1. (110)-oriented Cu2 Ga2 S1 Se3 surface [C2, monoclinic], S-terminated, with Ga beneath, from the bulk band edges: r²SCAN electron affinity χ 4.55 eV
2. (101)-oriented Ga2 Te5 surface [I4/m, tetragonal], Te-terminated, with Ga beneath, from the bulk band edges: HSE06 electron affinity χ 3.99 eV
3. (110)-oriented Ag2 Al1 Ga1 Te4 surface [I-4, tetragonal], Te-terminated, with AgGa beneath, from the bulk band edges: r2SCAN+rVV10 electron affinity χ 4.04 eV
4. Ba2MgBi2 [Cmc21], (010) surface, ending in Ba over Bi, from the bulk band edges: r2SCAN+rVV10 electron affinity χ 2.15 eV
5. (001)-oriented Ag1 Al4 In1 Te8 surface [C2, monoclinic], Te-terminated, with AgAl beneath, from the bulk band edges: r2SCAN+rVV10 electron affinity χ 5.09 eV
6. NiSi3P4 [I-42m], (001) surface, ending in half a plane of NiSi over 2 P, from the bulk band edges: HSE06 electron affinity χ 3.90 eV
7. (101)-oriented Ba2 F2 Te1 surface [I4/mmm, tetragonal], Ba-terminated, with F beneath, from the bulk band edges: HSE06 electron affinity χ -0.37 eV
8. (010)-oriented Cl1 O4 Sr2 V1 surface [Pbcm, orthorhombic], Sr-terminated, with 2 O beneath, from the bulk band edges: HSE06 electron affinity χ 1.72 eV
9. (001)-oriented Ba2 Hf1 S4 surface [I4/mmm, tetragonal], S-terminated, with Ba beneath, from the bulk band edges: r2SCAN+rVV10 electron affinity χ 3.48 eV
10. (100)-oriented O6 Sr2 Ti1 Zr1 surface [I4/m, tetragonal], O-terminated, with O and Sr2ZrTiO2 beneath, from the bulk band edges: r²SCAN electron affinity χ 3.22 eV
11. Mg6HfS8 [Fm-3m], (210) surface, ending in Mg2HfS4 over Mg4S4, from the bulk band edges: r²SCAN electron affinity χ 3.35 eV
12. (011)-oriented Ba3 C1 Cl4 O3 surface [Pnma, orthorhombic], terminated by 2 Cl, with Ba beneath, from the bulk band edges: r²SCAN electron affinity χ 1.37 eV
13. (001)-oriented O4 Rb2 U1 surface [I4/mmm, tetragonal], Rb-terminated, with O beneath, from the bulk band edges: HSE06 electron affinity χ 0.74 eV
14. (10-11)-oriented H3 O9 P3 Sc2 surface [P63/m, hexagonal], H-terminated, with O and ScPO2 beneath, from the bulk band edges: r²SCAN electron affinity χ 2.40 eV
15. (130)-oriented Ba1 O5 Si1 Zr1 surface [C2/c, monoclinic], terminated by 2 O, with O beneath, from the bulk band edges: HSE06 electron affinity χ 1.55 eV
16. danburite (CaSi2B2O8), (101) face, terminated by 2 O, with Ca beneath, from the bulk band edges: r²SCAN electron affinity χ 1.14 eV
17. (100)-oriented B2 Ba2 O5 surface [P21/c, monoclinic], O-terminated, with Ba and O beneath, from the bulk band edges: HSE06 electron affinity χ -0.49 eV
18. (11-20)-oriented hexagonal SrNiO3 surface [P63/mmc, hexagonal], O-terminated, with SrNiO beneath, from the bulk band edges: r2SCAN+U electron affinity χ 4.74 eV
19. (001)-oriented As4 Be1 Si2 Zn1 surface [I-4, tetragonal], terminated by a half-occupied layer of As, with ZnSi beneath, from the bulk band edges: r²SCAN electron affinity χ 4.04 eV
20. (001)-oriented O8 Ta1 Ti3 surface [P2, monoclinic], terminated by 2 O, with Ti, Ti, 2 O, 2 O and Ti beneath, from the bulk band edges: HSE06 electron affinity χ 4.21 eV
21. (010)-oriented triclinic CaGe2O5 surface, O-terminated, with CaGeO beneath, from the bulk band edges: HSE06 electron affinity χ 3.22 eV
22. (100)-oriented B1 Ba1 Mn1 O4 surface [Pnma, orthorhombic], terminated by a half-occupied layer of O, with B beneath, from the bulk band edges: HSE06 electron affinity χ 2.96 eV
23. V(PO4)F [C2/c], (110) surface, ending in half a plane of V over O, from the bulk band edges: r2SCAN+U electron affinity χ 7.24 eV
24. (100)-oriented Bi1 In1 S1 surface [C2/m, monoclinic], S-terminated, with Bi beneath, from the bulk band edges: r2SCAN+rVV10 electron affinity χ 4.14 eV